Calculated properties

monoclinic Cu2Au8In [C2/m, no. 12] by r²SCAN => 44 component of the elastic stiffness tensor in Voigt notation 26.8 GPa, 55 component of the elastic stiffness tensor in Voigt notation 13.6 GPa, 66 component of the elastic stiffness tensor in Voigt notation 33.4 GPa, 15 component of the elastic stiffness tensor in Voigt notation -8.5 GPa, 25 component of the elastic stiffness tensor in Voigt notation 5.0 GPa, 35 component of the elastic stiffness tensor in Voigt notation 1.8 GPa
trigonal MnVAsO6 [P-31c, no. 163] by r2SCAN+U => 11 component of the elastic stiffness tensor in Voigt notation 310 GPa, 12 component of the elastic stiffness tensor in Voigt notation 157 GPa, 13 component of the elastic stiffness tensor in Voigt notation 63.1 GPa, 33 component of the elastic stiffness tensor in Voigt notation 157 GPa, 44 component of the elastic stiffness tensor in Voigt notation 46.3 GPa, 15 component of the elastic stiffness tensor in Voigt notation 6.6 GPa
triclinic C20H18N4NiO6 [P-1, no. 2] by r2SCAN+rVV10 => 11 component of the elastic stiffness tensor in Voigt notation 28.5 GPa, 12 component of the elastic stiffness tensor in Voigt notation 20.2 GPa, 13 component of the elastic stiffness tensor in Voigt notation 16.8 GPa, 22 component of the elastic stiffness tensor in Voigt notation 109 GPa, 23 component of the elastic stiffness tensor in Voigt notation 14.2 GPa, 33 component of the elastic stiffness tensor in Voigt notation 24.7 GPa
cubic Zr3Pt [Pm-3n, no. 223] by r²SCAN => 11 component of the elastic stiffness tensor in Voigt notation 221 GPa, 12 component of the elastic stiffness tensor in Voigt notation 95.6 GPa, 44 component of the elastic stiffness tensor in Voigt notation 17.7 GPa